Calculated properties

With r²SCAN+rVV10, we obtain for a Cl atom (bonded to La of the surface; accepting 4 H bonds from O) of reacted SiCl4 (split into Cl3Si (on O) and Cl (on La)) on hydroxylated hexagonal La2O3(0001), with 10.0 OH per nm² (coverage 0.83 per nm²) (remark: one of several forms of this termination; the surface is metastable, as it has a lower form; other products may be lower) a bond length between adsorbate Cl and surface La of 3.06 Å, a closest H···acceptor contact distance in hydrogen bonds received from O–H groups of 2.19 Å and a perpendicular height above the outermost heavy atom of the adsorbate-free substrate of 1.2 Å.